Task: estimate the PBEsol result for WHfSeTe3 [Pm, No. 6].
Answer: density of electronic states g(E) within roughly 0.2 eV on either side of the Fermi level 0.572 states/eV per atom

Task: estimate the LDA result for Cd3Au4Hf2 [P-3m1, No. 164].
Answer: density of electronic states g(E) within roughly 0.2 eV on either side of the Fermi level 0.419 states/eV per atom

Task: estimate the PBEsol result for Sn [C2/m, No. 12].
Answer: density of electronic states g(E) within roughly 0.2 eV on either side of the Fermi level 0.071 states/eV per atom

Task: estimate the LDA result for Ag2Sb2SeS5 [Cm, No. 8] (at 1.5 GPa).
Answer: density of electronic states g(E) within roughly 0.2 eV on either side of the Fermi level 0.487 states/eV per atom

Q: What does GFN1-xTB (tight binding) give for rocksalt TiO?
A: The density of electronic states g(E) within roughly 0.2 eV on either side of the Fermi level is 3.726 states/eV per atom, the average Fermi velocity is 1.189 10⁵ m/s and the ΔE (vs. P-62m phase) is 277.7 meV/atom.

Q: What does r²SCAN give for Ni3Sb4 [C2/m]?
A: The density of electronic states g(E) within roughly 0.2 eV on either side of the Fermi level is 0.468 states/eV per atom.

Task: estimate the r²SCAN result for In2Co2Ir2FeMn [P-4m2, No. 115].
Answer: density of electronic states g(E) within roughly 0.2 eV on either side of the Fermi level 0.458 states/eV per atom, electron spin polarization in an energy window around E_F -19.74 % and largest local magnetic moment (spin contribution) 3.706 μ_B

Task: estimate the LDA (VWN) result for D019 Fe3Ga [P63/mmc] (spins up-up-down) (remark: doubtful: the run may have ended in a false, metastable or unconverged electronic or spin state).
Answer: density of electronic states g(E) within roughly 0.2 eV on either side of the Fermi level 1.858 states/eV per atom, electron spin polarization in an energy window around E_F -6.77 %, largest local magnetic moment (spin contribution) 2.018 μ_B and energy difference E − E(ferromagnetic start) 197.9 meV per Fe atom
Experiment gives Fe3Ga (Fm-3m) an ordered moment of 1.5 μB (for Fe, 298 K, site A).

Q: What does BLYP give for Zn3Au4La [P4/mmm, No. 123]?
A: The density of electronic states g(E) within roughly 0.2 eV on either side of the Fermi level is 0.444 states/eV per atom.

Task: estimate the PBEsol result for V6TaZr [Amm2, No. 38] (on the lattice of ZrTaNb6) (remark: doubtful: a control may not isolate what it is meant to, or may not be quite as described).
Answer: density of electronic states g(E) within roughly 0.2 eV on either side of the Fermi level 1.545 states/eV per atom

Task: estimate the PBEsol result for Sn2AuNi [P21/m, No. 11].
Answer: density of electronic states g(E) within roughly 0.2 eV on either side of the Fermi level 0.337 states/eV per atom

Task: estimate the WC result for L12 NbRu3 [Pm-3m] (+1.2% uniaxial strain along [110]).
Answer: density of electronic states g(E) within roughly 0.2 eV on either side of the Fermi level 1.151 states/eV per atom and average Fermi velocity 4.651 10⁵ m/s